DFT results

DFT (r2SCAN) run on Hf2TiCN2 (No. 156), neutral missing Hf atom (VHf) (next to 6 N), 24 atoms/cell finished: density of states within about 0.4 eV of the Fermi level = 0.185 states/eV per atom
DFT (r2SCAN) run on carbon(110) surface (No. 227), slab thickness 18.9 Å, H-passivated finished: electron affinity = 0.59 eV